Simulation summary

Formula & Symmetry & System & Theory & Remark & Defect formation energy [eV] \\
\hline
ScRh$_3$B$_2$ & P6/mmm, #191 & neutral vacant B site (Va$_{\mathrm{B}}$), 36-atom cell, chemical potentials of the pure elements & DFT-PBEsol & - & 0.71 \\
Hg$_3$Zn$_3$S$_4$Se$_2$ & Pmm2, #25 & neutral H in an interstitial position (H$_{\mathrm{i}}$), 24-atom cell, chemical potentials of the pure elements & DFT (LDA) & doubtful: it includes the strain energy of another functional's geometry & 0.99 \\
Pd12Sn3Bi & P4/mmm & neutral Pd vacancy (site 1 of 5), 32-atom cell, from the pure elements & r²SCAN+SOC & doubtful: it includes the strain energy of another functional's geometry & 1.33 \\
InAl$_2$NAs$_2$ & I-4m2, #119 & neutral vacant As site (Va$_{\mathrm{As}}$), 30-atom cell, chemical potentials of the pure elements & MACE-MPA-0 (machine-learned potential) & doubtful: it relaxed to a cell whose proportions differ from the given one's by over 8% & 0.70 \\